Calculated properties

When one N2 molecule in non-crystalline Y2O3 (lowest-energy site in one cell, centered 1.73 Å from the nearest atom of the pristine glass, shortest contact N–O 2.33 Å) is calculated with rev-vdW-DF2 on r2SCAN+rVV10 geometries (remark: not checked against measurements; a learned potential made the glass; bonds of the glass change), the solution energy (from the free gas, negative if bound) is 0.84 eV.

When a pair made of a carbon substitutional on oxygen and a zinc substitutional on indium in c-In2O3 (ground-state configuration in each charge state) is calculated with hybrid DFT (HSE06) (remark: not checked against measurements), the lowest principal value of the elastic dipole (positive if it expands the crystal) (charge +3, Fermi level at the valence band top) is 9.3 eV, the middle principal value of the elastic dipole (positive if it expands the crystal) (charge +3, Fermi level at the valence band top) is 11.3 eV and the highest principal value of the elastic dipole (positive if it expands the crystal) (charge +3, Fermi level at the valence band top) is 19.8 eV.

When polar orthorhombic (Pca21) ZrO2 with Er on 6.25% of the cation sites and compensating vacancies on 1.56% of the O sites ((001) film at +2% biaxial strain, one quasi-random Zr30Er2O63 cell, uniform polarization reversal with oxygen crossing the cation planes, through Pbcm) is calculated with HSE06 on r2SCAN+rVV10 geometries (remark: not checked against measurements), the switching barrier is 179.7 meV per formula unit.

When a pair made of a titanium substitutional on magnesium and a vacancy on the magnesium sublattice in periclase (MgO) (charge +2, spin 1, about C2v symmetry, nucleus: Ti with 6 O at 1.88 to 2.10 Å, part of the defect, 4.58 Å from the atom with the most spin) is calculated with DD-PBE0 on HSE06 geometries (remark: not checked against measurements; HSE06, which gave the structure, may spread the hole too far), the quadrupole coupling eQVzz/h of ⁴⁷Ti is -13.6 MHz.

When Au boundary self-diffusion along the Σ5 (210)[001] symmetrical tilt GB in fcc Au is calculated with DFT (r2SCAN) (remark: this method missed its lab check), the activation energy including any defect formation (along [001]) is 0.53 eV and the activation energy including any defect formation (along [1-20]) is 0.52 eV.

We ran DD-PBE0 on HSE06 geometries on Ge on C's site next to Mg on C's site in C (Fd-3m) (charge +1, spin 1/2, about Cs symmetry) and found that its net spin on all the C atoms is 0.98 electrons, its net spin on all the Ge atoms is -0.01 electrons and its net spin on all the Mg atoms is 0.03 electrons.

When the etch step (*O)SiF3 + HF(g) + iPrOH(g) → *OH + CH3(CH(CH3)(OH))(g) + SiF4(g) (HF breaking the last Si-O back bond, with iPrOH as the proton's relay; once the site has reacted with 2 HF) on SiO2 (amorphous, OH surface density 4.1/nm²) (initial d(Si-F) = 1.56, 1.57, 1.57 Å and d(Si-O) = 1.60 Å at the reacting Si, 1.60 Å bond broken, cell area 1.45 nm²) is calculated with r2SCAN+rVV10 (remark: one patch of a glass that a learned potential made; one site of one small amorphous model; the surface is metastable, as it has a lower form), the highest occupied level of the slab (before the step, relative to vacuum) is -8.19 eV, the lowest unoccupied level of the slab (before the step, relative to vacuum) is -1.76 eV, the highest occupied level of the slab (after the step, with any gaseous product gone, relative to vacuum) is -8.07 eV and the lowest unoccupied level of the slab (after the step, with any gaseous product gone, relative to vacuum) is -1.64 eV.

When a sodium substitutional on silicon in IrSi (Pnma) is calculated with RPBE on r2SCAN geometries (remark: not checked against measurements; may not be converged with the cell's size), the solution energy (against bulk Na and bulk Si) is 3.61 eV.

We ran HSE06 + one-dimensional multiphonon theory on Fe on Ti's site in rutile TiO2 (P42/mnm) (net spin 4 μB at charge +2 and 3 μB at charge +1) (remark: one charge is never the lowest (negative U); the spin is unsure; depends on the cell's size; the host also self-traps holes; from an extrapolated curve; near or past the s-wave limit, so it only shows fast capture; such values missed their lab check badly, and real capture can be far faster) and found that its direct multiphonon capture cross-section at 300 K (hole capture at charge +1) is 4.3e-14 cm², its direct multiphonon capture cross-section at 150 K (hole capture at charge +1) is 4.3e-14 cm², its direct multiphonon capture cross-section at 450 K (hole capture at charge +1) is 4.5e-14 cm², its direct multiphonon capture coefficient at 300 K (hole capture at charge +1) is 3.1e-07 cm³/s and its activation energy of the capture cross-section near 300 K (hole capture at charge +1) is 0.00 eV.

We ran r2SCAN molecular dynamics on the recoil ejection of HfCl2 from the surface of a-HfO2 with OH at 6.7 per nm², then chlorine-substituted (Cl for OH, 3.3 per nm²) (E_kick = 19.18 eV away from the surface along its normal, on HfCl2 as a whole incl. bridging ligands, single run, 5 Hf-O and 2 Cl-Hf anchoring bonds, Hf 3.39 Å below the topmost atom, 1.19 nm² cell, 0 K, fragment tracked as kicked atoms with attached ligands, dissociated ones removed) (remark: may be off, as the trajectory didn't conserve energy well; a learned potential made the glass) and found that its force pulling the departing fragment back (at 142.3 fs) is 2.95 eV/Å, its force pulling the departing fragment back (at 184.3 fs) is 3.49 eV/Å, its force pulling the departing fragment back (at 246.81 fs) is 1.96 eV/Å, its force pulling the departing fragment back (at 370.31 fs) is 0.28 eV/Å and its force pulling the departing fragment back (at 503.22 fs) is 0.00 eV/Å.

We ran DFT (r2SCAN) on a pair made of a chlorine substitutional on tellurium and a phosphorus substitutional on tellurium in sphalerite ZnTe (charge 0, Cs symmetry, local vibrational mode: the 6th highest of 9, mostly of atoms other than the defect's P and Cl, in a phonon gap) (remark: its lab check passed, but had no case like this) and found that its isotope shift of the harmonic wavenumber (³⁷Cl in place of ³⁵Cl at the defect's Cl) is -0.1 cm-1.

When an O atom (bonded to 2 Ga and 2 Zn at 1.90 to 2.05 Å) in a-GaZnO (Ga:Zn = 1:2) (melt-quench model no. 6, without defects) is calculated with r2SCAN with semicore states (remark: such values missed their lab check; a learned potential made the glass), the quadrupole coupling C_Q of ¹⁷O is 2.69 MHz.

When the band of the wag of SiH2 bonded to two O (one mode per cell) at the reacting site after the step O-SiH2(NHtBu)* + H2O → O-SiH2(OH)* + tBuNH2 (earlier: SiH2(NHtBu)2 binds at O-H and loses NHtBu as tBuNH2) on InGaZnO4 (amorphous, surface OH: 6.9 nm⁻²) (A_cell = 1.2 nm²) is calculated with rev-vdW-DF2 (remark: such values missed their lab check in r2SCAN+rVV10; one small patch, and a learned potential made the glass; the product may have lower forms), the harmonic wavenumber is 897 cm-1.

We ran hybrid DFT (HSE06) on a pair made of a beryllium substitutional on aluminum and a scandium substitutional on aluminum in wurtzite AlN (P63mc) (charge 0, spin 1/2, about C1 symmetry, nucleus: Sc with 4 N at 2.04 to 2.08 Å, part of the defect, 3.78 Å from the atom with the most spin) (remark: not checked against measurements) and found that its quadrupole coupling eQVzz/h of ⁴⁵Sc is -11.0 MHz and its field-gradient asymmetry η is 0.81.

When an O atom (bonded to 1 In, 1 Ga and 2 Zn; 3.33 Å from the defect) at an O vacancy with one H 6.8 Å away (charge +1; as H on metal; the missing O was bonded to 2 In, 1 Ga and 1 Zn; the metals nearest to the vacant site are Zn at 1.9 Å, In at 1.9 Å, Ga at 2.3 Å, In at 2.5 Å and In at 3.4 Å) in a-In–Ga–Zn–O with cation ratio In:Ga:Zn = 3:2:1 is calculated with DFT (r2SCAN) (remark: not checked against measurements; a learned potential made the glass; includes a lasting rearrangement of the glass; without the cell's charged background, about 0.2 eV higher per unit of positive charge; with the core hole its sign may differ), the initial-state O 1s binding-energy shift (relative to its element's mean in the defect-free film) is -0.34 eV and the initial-state O 1s binding-energy shift (relative to the same atom without the defect) is -0.32 eV.

When a vacancy on the scandium sublattice in cubic Sc2O3 (Ia-3) (Sc site surrounded by 6 O atoms averaging 2.12 Å away, m_tot(q = +2) = 1 μB, m_tot(q = +1) = 0 μB) is calculated with DD-r2SCAN (remark: the same atoms are lower as another defect; the spin is unsure; may be a broken-symmetry spin state; such barriers missed their lab check, and real ones can be far lower), the classical capture barrier from the configuration-coordinate curves (hole capture at charge +1) is 0.00 eV and the Marcus capture barrier (hole capture at charge +1) is 0.00 eV.